Calculated properties

crystal & system & functional & remark & result \\
\hline
an O vacancy near the interface of Al2O3 on GaN(0001) & 1.7 Å into the amorphous Al2O3 from interface 2, the N face, (000-1), of GaN against Al2O3, at a site bonded to 3 Al & HSE06 hybrid DFT & one site in one model; a metastable level; a lower structure may be missing; this method missed its lab check; includes rebonding & defect level above the GaN VBM for a change of charge from +2 to +1 with atoms frozen in the initial-state geometry 3.67 eV; E_relax after vertical transition (+2 → +1) 1.01 eV; defect level above the GaN VBM for a change of charge from +1 to +2 with atoms frozen in the initial-state geometry 0.63 eV; E_relax after vertical transition (+1 → +2) 2.03 eV; ΔQ between the relaxed geometries of charge states +2 and +1 7.1 amu^½ Å \\
V_N near the Si3N4/GaN interface on the polar faces of GaN & d = 3.3 Å from interface 2 into GaN, (000-1) N-face of GaN abutting Si3N4, NN: 4 Ga & HSE06 hybrid DFT & one site in one model; this method missed its lab check; includes rebonding & defect level above the GaN VBM for a change of charge from 0 to -1 with atoms frozen in the initial-state geometry 3.81 eV; E_relax after vertical transition (0 → -1) 0.82 eV; defect level above the GaN VBM for a change of charge from -1 to 0 with atoms frozen in the initial-state geometry 2.13 eV; E_relax after vertical transition (-1 → 0) 0.85 eV; ΔQ between the relaxed geometries of charge states 0 and -1 4.0 amu^½ Å \\